DFT results

* low-density amorphous InGaZnO₄ (5.24 g/cm³), O atom (bonded to 1 In, 2 Ga and 1 Zn; 3.64 Å from the defect) at an O vacancy (charge +2; the missing O was bonded to 2 In and 1 Zn; nearest metals In at 2.0 Å, In at 2.1 Å, Zn at 2.3 Å, Ga at 3.1 Å and Zn at 3.2 Å): HSE06 on r2SCAN geometries (remark: such values missed their lab check; a learned potential made the glass; includes a lasting rearrangement of the glass) quadrupole coupling C_Q of ¹⁷O 5.13 MHz
* amorphous In-Ga-Zn oxide (In:Ga:Zn = 3:1:1), O atom (bonded to 2 In and 1 Ga; 3.51 Å from the defect) at interstitial H (charge +1; as a hydroxyl; nearest metals Zn at 2.5 Å, In at 2.7 Å, Zn at 2.7 Å, In at 2.8 Å and Zn at 2.8 Å): r2SCAN (remark: such values missed their lab check; a learned potential made the glass) quadrupole coupling C_Q of ¹⁷O 3.78 MHz, field-gradient asymmetry η 0.55